Simulation summary

* GaAl₃P₄ (P4̄3m), Si-on-P substitution, ordered phase of the alloy: DD-RSH-CAM (remark: this method missed its lab check on levels) emission width at 300 K (electron capture at charge 0) 0.34 eV